Calculated properties

1. Pd3ZnIn2 (space group P4/mmm), (101) surface, 12.0 Å film: mTASK density of states N(E) averaged over approximately EF ± 0.2 eV 0.321 states/eV per atom
2. Nb6Ni7, slab model of the (10-11) surface, about 8 Å thick, with Zr for the outermost Nb: HSE density of states N(E) averaged over approximately EF ± 0.2 eV 0.760 states/eV per atom
3. WMo2Al8 (space group C2/m), (100) surface, 13.5 Å film: r²SCAN density of states N(E) averaged over approximately EF ± 0.2 eV 0.423 states/eV per atom
4. InSnBi (space group I4mm), (100) surface, 9.0 Å film: HSEsol (remark: doubtful) density of states N(E) averaged over approximately EF ± 0.2 eV 0.449 states/eV per atom
5. ScNiAl4 (space group P21/m), (110) surface, 7.6 Å film: r2SCAN+rVV10 density of states N(E) averaged over approximately EF ± 0.2 eV 0.534 states/eV per atom
6. Ti2ZnAl3 (space group Cmmm), (100) surface, 7.7 Å film: GGA-PBEsol density of states N(E) averaged over approximately EF ± 0.2 eV 0.643 states/eV per atom
7. ErNiC2 (space group Amm2): r²SCAN density of states N(E) averaged over approximately EF ± 0.2 eV 0.856 states/eV per atom, ⟨vF⟩ 1.313 10⁵ m/s, spin polarisation of the electronic states near the Fermi level -70.04 %, largest local spin magnetic moment μ_spin 2.914 μB
8. Rh4Ni5 (space group I4/mmm), (100) surface, 7.7 Å film: r²SCAN density of states N(E) averaged over approximately EF ± 0.2 eV 1.042 states/eV per atom, spin polarisation of the electronic states near the Fermi level -51.15 %, largest local spin magnetic moment μ_spin 1.190 μB